Calculated properties

Within DFT-PBEsol, orthorhombic V$_6$CuAg$_3$ (space group Amm2, orthorhombic) is found to have a bulk modulus B of 164 GPa. Within DFT-PBEsol, orthorhombic V$_3$B$_4$ (space group Immm, orthorhombic) (+2% uniaxial deformation along [100], cell otherwise fixed) (remark: without LO-TO splitting) is found to have an ω$_{max}$(Γ) of 905 cm^-1. SiTe2 (space group Ibam) (-1.5% biaxial strain in the (001) plane) was studied in rVV10 (remark: without LO-TO splitting), where its ω$_{max}$(Γ) equals 379 cm^-1. trigonal ZrTi$_2$Se$_6$ (space group P-3m1, trigonal) was studied in HSE06+D3(BJ), where its density of electronic states g(E) within roughly 0.2 eV on either side of the Fermi level equals 0.075 states/eV per atom, its G$_{Hill}$ equals 35.43 GPa, its VRH Young's modulus equals 83.91 GPa, its C11 equals 129.4 GPa, its C12 equals 24.97 GPa and its C13 equals 13.08 GPa.